Sc₂SeN (P4/mmm, #123) by r²SCAN (remark: doubtful: it includes the strain energy of another functional's geometry) → ΔE_mix vs. Fm3̄m ScSe and Fm3̄m ScN 537.4 meV/atom
Sc4Se3N (Pm-3m) by PBEsol (remark: doubtful: the cell and its end members may not have kept one structure) → ΔE_mix vs. Fm3̄m ScSe and Fm3̄m ScN 335.2 meV/atom
Sc₄SeN₃ (Pm3̄m, #221) by PBE (remark: doubtful: the cell and its end members may not have kept one structure) → ΔE_mix vs. Fm3̄m ScSe and Fm3̄m ScN 428.7 meV/atom